DFT results

1. adsorbed CH3C(O)NCH on Cu(111): rev-vdW-DF2 q_Bader(ads) -0.68 e, adsorbate-induced work function change, one adsorbate per 0.9 nm² -0.99 eV, highest unscaled harmonic adsorbate frequency ω_max 3070 cm-1
2. CH3CO adsorbed on Mo(110): rev-vdW-DF2 q_Bader(ads) -1.12 e, adsorbate-induced work function change, one adsorbate per 1.12 nm² -0.23 eV, highest unscaled harmonic adsorbate frequency ω_max 2983 cm-1
3. NEt3 adsorbed on TiN(111), with a full layer of O in the places of the next N, and H on one O in three, coverage 1.08 × 10¹⁴ cm⁻², molecular state: r2SCAN+rVV10 (remark: an idealized termination; at best metastable, as a reacted form is lower in r2SCAN+rVV10) total Bader charge summed over the adsorbate atoms, net of nuclear charge 0.03 e, adsorption-induced work function change 0.13 eV
4. TiI4 on unpassivated, bare Rh(111), coverage 1.01 × 10¹⁴ cm⁻², molecular state: r2SCAN+rVV10 (remark: partly dissociated, with a bond stretched by over 18%; at best metastable, as a reacted form is lower in r2SCAN+rVV10) total Bader charge summed over the adsorbate atoms, net of nuclear charge 0.37 e, adsorption-induced work function change -1.01 eV